Simulation summary

[r²SCAN] Ni6SbTi in P4/mmm, No. 123: mean atomic volume = 12 Å³/atom